1. Y2CoOsO7 (Imma): r²SCAN total magnetic moment per atom 0.4 μB/atom
2. La4Mn3FeSi4 (Pmm2), +3% biaxial strain in the (001) plane: PW91 density of electronic states g(E) within roughly 0.4 eV on either side of the Fermi level 1.036 states/eV per atom, electron spin polarization in an energy window around E_F -33.98 %, highest spin magnetic moment among all atomic sites 1.719 μB